Calculated properties

r2SCAN meta-GGA gives Pr5B2C5 [P4/ncc] an interband ε_2 at 0.5 eV of 13, an interband ε_2 at 0.75 eV of 15, an interband ε_2 at 1 eV of 13, an interband ε_2 at 1.25 eV of 12, an interband ε_2 at 1.5 eV of 10 and an interband ε_2 at 2 eV of 8.8.
r2SCAN meta-GGA gives PuRh3 [Pm-3m] an interband ε_2 at 3 eV of 9.8 and an interband ε_2 at 5 eV of 13.
r2SCAN meta-GGA gives MgZrZn6 [Amm2] an interband ε_2 at 3 eV of 16 and an interband ε_2 at 5 eV of 7.5.
r2SCAN meta-GGA gives Sm3Pt7Sb4 [C2/m] an interband ε_2 at 0.5 eV of 44, an interband ε_2 at 0.75 eV of 33, an interband ε_2 at 1 eV of 24, an interband ε_2 at 1.25 eV of 20, an interband ε_2 at 1.5 eV of 20 and an interband ε_2 at 2 eV of 19.
r2SCAN+rVV10 gives Ca3Pd4Bi8 [Pbam] an interband ε_2 at 3 eV of 10 and an interband ε_2 at 5 eV of 7.9.
r2SCAN meta-GGA gives Rh2AuZn3 [Cmmm] an interband ε_2 at 0.5 eV of 37, an interband ε_2 at 0.75 eV of 34, an interband ε_2 at 1 eV of 32, an interband ε_2 at 1.25 eV of 30, an interband ε_2 at 1.5 eV of 26 and an interband ε_2 at 2 eV of 19.
r2SCAN+rVV10 gives La4Sb2Te [I-42d] an interband ε_2 at 0.5 eV of 54, an interband ε_2 at 0.75 eV of 51, an interband ε_2 at 1 eV of 28, an interband ε_2 at 1.25 eV of 17, an interband ε_2 at 1.5 eV of 11 and an interband ε_2 at 2 eV of 4.3.
r2SCAN+rVV10 predicts that AuBi [Fm-3m] has an interband ε_2 at 3 eV of 6.8 and an interband ε_2 at 5 eV of 3.4.
r2SCAN meta-GGA gives Ti3GeC [Pnma] an interband ε_2 at 0.5 eV of 46, an interband ε_2 at 0.75 eV of 34, an interband ε_2 at 1 eV of 24, an interband ε_2 at 1.25 eV of 20, an interband ε_2 at 1.5 eV of 17 and an interband ε_2 at 2 eV of 18.
r2SCAN meta-GGA gives Zr2CuZn3 [P6_3/mmc] an interband ε_2 at 3 eV of 10 and an interband ε_2 at 5 eV of 7.8.
r2SCAN meta-GGA predicts that W2Rh3B5 [Imm2] has an interband ε_2 at 3 eV of 16 and an interband ε_2 at 5 eV of 10.
r2SCAN meta-GGA gives Y8C3NSe3 [R-3m] an interband ε_2 at 0.5 eV of 19, an interband ε_2 at 0.75 eV of 7.0, an interband ε_2 at 1 eV of 3.5, an interband ε_2 at 1.25 eV of 2.2, an interband ε_2 at 1.5 eV of 3.9 and an interband ε_2 at 2 eV of 6.9.